At the RPBE level, a (103)-oriented tetragonal Mn4FeAl5 surface in #123 shows a DFT-RPBE adsorption energy E_ads of N of -0.81 eV.
According to RPBE, a (111)-oriented L12 Mn3Ge surface (remark: relaxed again into space group P4mm) has a DFT-RPBE adsorption energy E_ads of N of -1.00 eV.
At the RPBE level, a (110)-oriented orthorhombic CeRhCd2 surface in #63 shows a DFT-RPBE adsorption energy E_ads of N of -1.05 eV.
According to RPBE, monoclinic Hf3TiN2 in #6 (remark: −3.21 eV on another face) has a DFT-RPBE adsorption energy E_ads of N of -2.01 eV.
According to RPBE, a (10-14)-oriented rhombohedral HfTiC2 surface in #166 has a DFT-RPBE adsorption energy E_ads of N of -0.06 eV.
At the RPBE level, the (110) surface of Zr2MoIn in Fm-3m shows a DFT-RPBE adsorption energy E_ads of N of -2.22 eV.
According to RPBE, a (131)-oriented orthorhombic PrCuGe2 surface in #63 has a DFT-RPBE adsorption energy E_ads of N of 0.39 eV.
According to RPBE, orthorhombic Li4Pr3Sn4 in #71 (remark: −0.37 eV on another face) has a DFT-RPBE adsorption energy E_ads of N of -0.04 eV.
According to RPBE, a (112)-oriented D022 TiAl3 surface has a DFT-RPBE adsorption energy E_ads of N of -1.12 eV.
At the RPBE level, the (111) surface of RuIr7 in Fm-3m shows a DFT-RPBE adsorption energy E_ads of N of 0.00 eV.
At the RPBE level, the (011) surface of Sc2Ge3 in Immm shows a DFT-RPBE adsorption energy E_ads of N of -0.12 eV.
According to RPBE, the (102) surface of LaZn4Ga3 in P4/mmm (remark: relaxed again to a volume 9% larger than its try's) has a DFT-RPBE adsorption energy E_ads of N of 0.01 eV.
According to RPBE, tetragonal Y4As3S in #139 has a DFT-RPBE adsorption energy E_ads of N of 0.73 eV.
At the RPBE level, orthorhombic Th4Si3S in #65 shows a DFT-RPBE adsorption energy E_ads of N of -0.98 eV.
At the RPBE level, the (041) surface of Ba5In2Sb6 in Pbam shows a DFT-RPBE adsorption energy E_ads of N of 0.72 eV.
According to RPBE, tetragonal YNi4P2 in #136 (remark: −0.09 eV on another face) has a DFT-RPBE adsorption energy E_ads of N of 0.31 eV.
At the RPBE level, orthorhombic TiNb2C2 in #70 (remark: −2.80 eV on another face) shows a DFT-RPBE adsorption energy E_ads of N of -3.02 eV.
According to RPBE, a (210)-oriented orthorhombic CoNiSi surface in #62 has a DFT-RPBE adsorption energy E_ads of N of 0.28 eV.
According to RPBE, the (107) surface of Pr3Ni4Ga4 in Immm has a DFT-RPBE adsorption energy E_ads of N of -0.72 eV.
At the RPBE level, the (111) surface of C15 CaIr2 in Fd-3m shows a DFT-RPBE adsorption energy E_ads of N of -0.43 eV.
At the RPBE level, a (001)-oriented tetragonal YPb2 surface in #139 shows a DFT-RPBE adsorption energy E_ads of N of -0.65 eV.
At the RPBE level, a (11-21)-oriented hexagonal DyMgAg surface in #189 shows a DFT-RPBE adsorption energy E_ads of N of -1.69 eV.
At the RPBE level, Sm2Rh3Zn in R-3m shows a DFT-RPBE adsorption energy E_ads of N of -0.50 eV.
According to RPBE, a (010)-oriented monoclinic NdCoC2 surface in #9 has a DFT-RPBE adsorption energy E_ads of N of -0.37 eV.
According to RPBE, a (11-20)-oriented rhombohedral Fe5Co2 surface in #166 has a DFT-RPBE adsorption energy E_ads of N of -0.59 eV.
According to RPBE, a (010)-oriented monoclinic NaCuZnGa3 surface in #12 (remark: relaxed again to a volume 9% larger than its try's) has a DFT-RPBE adsorption energy E_ads of N of 0.53 eV.
At the RPBE level, a (10-10)-oriented kappa-Zr9Mo4B surface shows a DFT-RPBE adsorption energy E_ads of N of -2.80 eV.
According to RPBE, a (010)-oriented monoclinic Ba4Si2O surface in #11 has a DFT-RPBE adsorption energy E_ads of N of -0.74 eV.
According to RPBE, BaPdSi in P213 has a DFT-RPBE adsorption energy E_ads of N of -0.57 eV.
According to RPBE, a (111)-oriented cubic Al3Si surface in #221 has a DFT-RPBE adsorption energy E_ads of N of -1.18 eV.
At the RPBE level, a (0001)-oriented hexagonal ScMn6Sn6 surface in #191 shows a DFT-RPBE adsorption energy E_ads of N of -0.49 eV.
At the RPBE level, the (103) surface of Tb3InS in Pnma shows a DFT-RPBE adsorption energy E_ads of N of -2.26 eV.